DFT results

We ran PBE0-D4//rev-vdW-DF2 on solid As4O6 (SMILES O1[As]2O[As]3O[As]1O[As](O2)O3) (molecular crystal, space group Fd-3m, 2 formula units per primitive cell) (remark: the same calculation in rev-vdW-DF2 missed its lab check on differences between like compounds; melting and decomposition are ignored) and found that its decimal logarithm of the saturated vapour pressure in Pa at 25 °C is -9.8, its decimal logarithm of the saturated vapour pressure in Pa at 175 °C is -1.6, its decimal logarithm of the saturated vapour pressure in Pa at 225 °C is 0.1, its decimal logarithm of the saturated vapour pressure in Pa at 275 °C is 1.4 and its T_sub at a vapor pressure of 1 Torr is 582 K.

We ran r²SCAN ΔSCF on r²SCAN+rVV10 geometries on a Si atom (bonded to 2 Cl, and to O and Ru of the surface) of intact adsorbed SiCl2 on Ru(0001)-(2×2) with 0.25 ML of O in hcp sites (surface coverage 0.99 nm⁻²) (remark: not checked against measurements; a bond of the surface opens) and found that its Si 2p3/2 binding energy shift relative to Si bonded to 2 Cl in gas-phase SiCl2, with the work function of the adsorbate-free surface added is -3.19 eV, its initial-state Si 2p3/2 binding energy shift (vs. Si bound to 2 Cl in gaseous SiCl2, work function of the adsorbate-free surface added) is 0.03 eV and its core-hole relaxation component of the silicon 2p3/2 binding energy shift relative to Si bonded to 2 Cl in an isolated SiCl2 molecule, vacuum-aligned by adding the work function of the adsorbate-free slab is -3.22 eV.

We ran HSE06 on monoclinic (P21/c) ZrO2 with Y on 12.5% of the cation sites and compensating vacancies on 3.12% of the O sites, with the dopants clustered on neighbouring sites (fully relaxed Zr28Y4O62 supercell) (remark: not checked against measurements) and found that its theoretical energy gap (counting any defect levels) is 5.21 eV.

We ran rev-vdW-DF2 on the reaction MoH2(EtCp)2* + O* → MoH2(EtCp)* + cyclo[C(CH2CH3)(O)CHCHCHCH]* on Mo(110) (remark: this method missed its lab check; the saddle is only one stage's, and another may be higher; the barrier may be too low, as DFT didn't follow the whole path; DFT didn't follow the whole path) and found that its E_a relative to separately adsorbed reactants is 1.97 eV.

We ran DD-r²SCAN on an Y(Hf) center in monoclinic hafnium oxide (net magnetization 2 μB (q = +1), 1 μB (q = 0)) (remark: the same atoms are lower as another defect; the host itself traps this carrier about as well) and found that its trap level E_t − E_v (+/0) is 0.74 eV and its trap depth E_c − E_t (+/0) is 5.84 eV.

We ran a collision-limit estimate on ωB97M(2)//PBE0-D3(BJ) with Lindemann falloff on the gas-phase reaction CH2F2 → CHF2 + H (remark: not checked against measurements) and found that its upper bound on the rate constant as log10(k/s⁻¹), 300 °C, 100 Pa N2 is -24.7.

We ran HSE06 ΔSCF on r²SCAN+rVV10 geometries on a C atom (in a molecule with no bond to the surface; bonded to 2 O and C) of intact adsorbed acetic acid on α-cristobalite SiO2(101) with 4.9 single silanols per nm² (coverage 0.61 per nm²) (remark: not checked against measurements; less sure, as electrons probably drifted into a level that the hole pulls down) and found that its C 1s binding energy shift relative to C bonded to 2 O and C in gas-phase AcOH is 0.11 eV.

When Ca/Zr co-substituted wurtzite AlN with cation-site fractions of 16.7% Ca and 16.7% Zr ((0001) monodomain film, in-plane biaxial strain 0%, a single quasi-random Al32Ca8Zr8N48 configuration) is calculated with LDA (remark: the same calculation in r2SCAN+rVV10 missed its lab check), the piezoelectric modulus d33,f of a laterally clamped film along the surface normal is 10.07 pm/V.

We ran r2SCAN on InP:C (F-43m, [C] = 1.2×10²¹ cm⁻³, 6.25% of the In sublattice) (periodic array of neutral dopants, at the undoped r2SCAN+rVV10 lattice, site symmetry 3m, no spin-orbit coupling) (remark: not checked against measurements; another form is close in energy, and other methods may prefer it) and found that its shift on doping of the fourth-lowest level into which the conduction band edge splits (majority spin) is 1.017 eV and its spectral weight of the fourth-lowest level into which the conduction band edge splits (majority spin) is 22 %.

We ran r²SCAN+rVV10 with PBEsol's Born charges and ε∞ on perovskite SrTiO3 with 1 Hf for Ti in 4 formula units ((001) film at +3% biaxial strain, space group P2, pseudocubic axes a ≤ b, single domain at 0 K and fixed strain) (remark: this method missed its lab check; a very soft mode makes the permittivity uncertain normal to the film; for one orientation of the dopants; the cell is polar, so this may be a frozen ferroelectric's response; omits the quantum motion that keeps real SrTiO3 non-polar) and found that its minimum principal static relative permittivity is 40.9, its second-largest principal static dielectric constant is 60.3 and its largest principal static dielectric constant is 164.

We ran LAK + Boltzmann transport with a constant relaxation time on Pt2B (platinum boride) (P63/mmc) (structure optimized with r2SCAN) (remark: the same calculation in r2SCAN missed its lab check on Hall coefficients for a constant mean free path; the lattice has imaginary phonons at 295 K in one or more functionals) and found that its weak-field ordinary Hall coefficient at 295 K with the magnetic field along the a axis is 0.244 ×10⁻¹⁰ m³/C, its low-field ordinary Hall coefficient R_H at 295 K for B ∥ c is 1.20 ×10⁻¹⁰ m³/C and its direction-averaged ordinary low-field Hall coefficient R_H at 295 K (negative for electrons) is 0.564 ×10⁻¹⁰ m³/C.

We ran r²SCAN+rVV10 on the removal of one surface atom as ZnCl2(g) on initially clean amorphous InGaZnO4 with 7.7 O atoms per nm² each replaced by 2 Cl (surface unit cell of 1.16 nm²) (remark: not checked against measurements; a rebuilt layer, which a real surface needn't reach; an upper bound; one patch of a glass that a learned potential made) and found that its minimum removal energy over the sites sampled, any ligands coming from the surface is 1.31 eV.

When a B(O) center in HfZrO4 (HZO) (P21) (ordered alloy, substitution at a 2a site surrounded by 2 zirconium, 1 hafnium and 1 oxygen atoms, on average 2.21 Å away) is calculated with r²SCAN with HSE06 band edges (remark: the host's gap may be too narrow), the trap level E_t − E_v (−/3−) is 4.55 eV and the trap depth E_c − E_t (−/3−) is 1.15 eV.

When an isolated slab with 8 metal-atom layers built from bulk ferroelectric Pca21 ZrO2 in the (011) orientation (top and bottom surfaces each with 3 adsorbed NH3 per 38 Å² cell, polar direction c) is calculated with one-shot HSE06 on r²SCAN+rVV10 orbitals and geometries (remark: not checked against measurements), the total energy of the corresponding bulk phase relative to the bulk m-phase (P21/c) is 62.4 meV per cation.

When the reaction Hf(TMEDA)* + 4 F* → HfF4(TMEDA)(g) (TMEDA = tetramethylethylenediamine) at the added Hf atom (originally bonded to 6 F) on HfF4(100) plus one HfF4 unit (surface unit cell of 1.52 nm²) is calculated with rev-vdW-DF2//r²SCAN+rVV10 (remark: not checked against measurements), the E_des of the etch product is 2.00 eV.

When a regular Si-Si bond near the interface of Si4O5N2 on Si(001) (1.0 Å into the Si from interface 1, total charge 0, reaction: Si-Si + NH3 → Si-NH2 + H-Si) is calculated with r²SCAN+rVV10 (remark: one path at one site in one model; not checked against measurements), the E_TS − E_IS is 2.35 eV, the reverse activation energy is 1.63 eV and the energy difference between final and initial states, E_f − E_i is 0.72 eV.

We ran rev-vdW-DF2 on r²SCAN+rVV10 geometries on the reaction Si-O + HF → Si-F + H-O of one molecule with one Si-O bond in Si32C16O48H32 model of organosilicate glass (SiCOH) in which one bridge in four is CH2 (a single typical 1.63 Å bond between the attacked Si (bound to 4 O) and the leaving O (bound to 2 Si, bond angle 144°)) (remark: not checked against measurements; the glass is a bond-switching model) and found that its ΔE(free molecule + empty glass → pre-reaction complex) is -0.47 eV.

When polar orthorhombic (Pca21) Hf0.5Zr0.5O2 with Lu on 6.25% of the cation sites and compensating vacancies on 1.56% of the O sites (stress-free, one quasi-random Hf15Zr15Lu2O63 cell) is calculated with LDA (remark: not checked against measurements), the lattice parameter a is 5.201 Å, the unit-cell parameter b is 5.007 Å and the c lattice parameter is 5.037 Å.

We ran HSE06 on the Si(La)-H(i) complex in hexagonal lanthanum oxide (P-3m1) (lowest-energy configuration for each charge state) (remark: not checked against measurements) and found that its defect relaxation volume in charge state +2 at E_F = E_VBM is 2.4 Å³, its relaxation volume for q = +2, E_F at the CBM is 4.1 Å³, its linear strain dependence of the formation energy under in-plane biaxial tension on (001), defect charge +2, Fermi level pinned at the valence band edge is 231 meV/%, its dE_f/dε for uniaxial stress ∥ [100] (ε > 0 in tension, q = +2, E_F = E_VBM, min. over orientations) is -8 meV/% and its max. dE_f/dε over orientations (uniaxial stress ∥ [100], tensile ε > 0, q = +2, E_F = E_VBM) is 65 meV/%.

When the reaction Pt(acac)2* → Pt(CH3C(O)CHC(CH2)O)(acac)* + H* on Si-terminated PtSi(011) (axes b < a < c) (acac: acetylacetonate) is calculated with optB88-vdW//rev-vdW-DF2 (remark: this method puts whole depositions too far uphill), the ΔE of reaction with adsorbates at infinite separation is -2.63 eV.

When the reaction NbCp(CO)4(g) + 2 SiCl4(g) + 29/6 H2(g) → NbSi2(s) + 5/3 CH3CCH(g) + 4 CO(g) + 8 HCl(g) is calculated with rev-vdW-DF2 (remark: this method missed its lab check, putting depositions too far uphill), the E_elec(products) − E_elec(reactants) is 10.42 eV, the Gibbs reaction energy at 200 °C, all gases at 1 bar each is 5.69 eV, the Gibbs reaction energy at 300 °C, all gases at 1 bar each is 4.74 eV and the Gibbs reaction energy at 400 °C, all gases at 1 bar each is 3.81 eV.

When a Cl atom (bonded to Mo) of intact adsorbed MoCl5 on pristine TiN (100) facet (surface coverage 0.86 nm⁻²) is calculated with RPBE ΔSCF on r²SCAN+rVV10 geometries (remark: its lab check passed, but had no case like this; may be in another magnetic state; a charge-transfer final state, so the main line may lie higher), the binding energy E_b of the chlorine 2p3/2 level with respect to the Fermi energy after calibration to one experimental line is 197.28 eV.

We ran binary-encounter-Bethe (BEB) theory on Hartree-Fock orbitals with an ωB97M-V threshold on gaseous iPr-amd (name: the neutral radical of the N,N'-diisopropylacetamidinato ligand) (remark: not checked against measurements) and found that its total ionization cross section at an incident electron energy of 70 eV is 23.4 Å², its total ionization cross section at an incident electron energy of 100 eV is 23.0 Å², its total ionization cross section at an incident electron energy of 200 eV is 18.5 Å², its total ionization cross section at an incident electron energy of 500 eV is 10.9 Å² and its total ionization cross section at an incident electron energy of 1000 eV is 6.64 Å².

When the gas-phase ion-pair formation e⁻ + TiF4 → TiF3⁺ + F⁻ + e⁻ is calculated with CCSD(T)//ωB97X-D3(BJ) (remark: not checked against measurements), the 0 K thermochemical threshold energy is 11.82 eV.